Computed values

r2SCAN+DMFT at 600 K with a fixed double counting, paramagnetic run on TaMn (space group I41/amd) finished: DMFT spectral gap in the paramagnetic state = 0.0 eV, largest instantaneous local magnetic moment along one axis from DMFT = 2.14 Bohr magnetons, largest long-lived local moment along one axis in paramagnetic DMFT = 0.77 Bohr magnetons
PBEsol+DMFT at 600 K with a fixed double counting, paramagnetic run on Co2NiCu5 (space group R-3m), double counting: fixed, bands: pbesol, kelvin: 600 finished: DMFT spectral gap in the paramagnetic state = 0.0 eV, m*/m_band (DMFT) = 2.40, DMFT electronic specific heat coefficient per formula unit = 90.1 mJ/(mol K²), largest long-lived local moment along one axis in paramagnetic DMFT = 1.00 Bohr magnetons, largest instantaneous local magnetic moment along one axis from DMFT = 1.65 Bohr magnetons
r2SCAN+DMFT at 600 K with a fixed double counting, paramagnetic run on hexagonal V12Al3C8 (space group P63/mcm, no. 193) finished: DMFT spectral gap in the paramagnetic state = 0.0 eV, m*/m_band (DMFT) = 1.19, DMFT electronic specific heat coefficient per formula unit = 29.0 mJ/(mol K²), largest instantaneous local magnetic moment along one axis from DMFT = 1.77 Bohr magnetons, largest long-lived local moment along one axis in paramagnetic DMFT = 0.10 Bohr magnetons
PBEsol+DMFT at 600 K with a fixed double counting, paramagnetic run on tetragonal HfNbFe4Sn2 (space group P4/mmm, no. 123), double counting: fixed, bands: pbesol, kelvin: 600 finished: DMFT spectral gap in the paramagnetic state = 0.0 eV, m*/m_band (DMFT) = 2.20, DMFT electronic specific heat coefficient per formula unit = 51.0 mJ/(mol K²), largest long-lived local moment along one axis in paramagnetic DMFT = 0.70 Bohr magnetons, largest instantaneous local magnetic moment along one axis from DMFT = 1.82 Bohr magnetons